DFT results

NaBO2 in C2/c / MACE-MPA-0+D3(BJ) (machine-learned potential) / energy of formation: -2.36 eV/atom; vs lab value: NaBO2 (R-3c): formation enthalpy = -977 kJ/mol, or -2.531 eV/atom (298 K)
H$_{2}$ScBr$_{5}$ in No. 1 / HSE06+D3(BJ) / bulk modulus: 14 GPa
intermetallic PtAu$_{3}$ in No. 221, on the lattice of PtPd3 / HSE06 / lowest optical phonon at the zone centre (negative if imaginary): 129.3 cm⁻¹
Ta2V2CN in P-3m1 / r2SCAN / density: 11.11 g/cm³ / mean distance to the nearest neighbour: 2.094 Å / lattice constant a: 3.015 Å / lattice constant c: 9.300 Å / mean distance from the V site to its 3 nearest neighbours: 2.029 Å